{"formula": "GaN capped with Si3N4 on its polar surfaces", "case": "N atom (bonded to 4 Ga at 1.86 to 2.01 Å; 3.2 Å from the defect's centre; 6.0 Å into the GaN from the interface at the N face (000-1) of GaN) at an N vacancy (charge +3; 6.0 Å into the GaN from the interface at the N face (000-1) of GaN) in a stack", "xc": "HSE", "remark": "one small model of the interface", "intrinsic-atomic-orbital (IAO) charge of N (ground state) [e]": -0.84}
{"formula": "Si4O5N2/Si(001)", "case": "N atom (bonded to 1 B at 1.51 Å and 2 Si at 1.74 to 1.77 Å; bonded to the added B; 2.8 Å into the amorphous Si4O5N2 from the interface) at a Si dangling bond (backed by two N and one O) with B in place of the Si (charge 0; 4.0 Å into the amorphous Si4O5N2 from the interface) in a stack", "xc": "HSE", "remark": "one small model of the interface", "intrinsic-atomic-orbital (IAO) charge of N (ground state) [e]": -0.92}
{"formula": "Al0.25Ga0.75N capped with SiO2 on its polar surfaces", "case": "N atom (bonded to 1 Al at 1.79 Å and 3 Ga at 1.88 to 2.24 Å; 2.2 Å from the defect's centre; 1.5 Å into the Al0.25Ga0.75N from the interface at the metal face (0001) of Al0.25Ga0.75N) at a Ga dangling bond (backed by three N) (charge -1; 0.2 Å into the Al0.25Ga0.75N from the interface at the metal face (0001) of Al0.25Ga0.75N) in a stack", "xc": "HSE", "remark": "one small model of the interface", "intrinsic-atomic-orbital (IAO) charge of N (ground state) [e]": -0.96}
{"formula": "Al0.25Ga0.75N capped with Si3N4 on its polar surfaces", "case": "N atom (bonded to 2 Si at 1.72 to 1.77 Å and 1 Ga at 1.96 Å; 0.0 Å from the defect's centre; 1.3 Å into the amorphous Si3N4 from the interface at the metal face (0001) of Al0.25Ga0.75N) at an N dangling bond (backed by two Si and one Ga) (charge -1; 1.3 Å into the amorphous Si3N4 from the interface at the metal face (0001) of Al0.25Ga0.75N) in a stack", "xc": "HSE", "remark": "one small model of the interface", "intrinsic-atomic-orbital (IAO) charge of N (ground state) [e]": -1.02}
{"formula": "Al2SiO5-on-GaN heterostructure with (0001) substrate orientation", "case": "N atom (bonded to 4 Ga at 1.89 to 2.04 Å; 1.9 Å from the defect's centre; 1.5 Å into the GaN from the interface at the Ga face (0001) of GaN) at a Ga dangling bond (backed by three N) (charge +1; 1.2 Å into the GaN from the interface at the Ga face (0001) of GaN) in a stack", "xc": "HSE", "remark": "one small model of the interface", "intrinsic-atomic-orbital (IAO) charge of N (ground state) [e]": -0.85}
{"formula": "GaN capped with SiO2 on its polar surfaces", "case": "N atom (bonded to 4 Ga at 1.96 to 2.00 Å; 2.9 Å from the defect's centre; 1.6 Å into the GaN from the interface at the Ga face (0001) of GaN) at an N vacancy (charge -1; 3.9 Å into the GaN from the interface at the Ga face (0001) of GaN) in a stack", "xc": "HSE", "remark": "one small model of the interface", "intrinsic-atomic-orbital (IAO) charge of N (ground state) [e]": -0.86}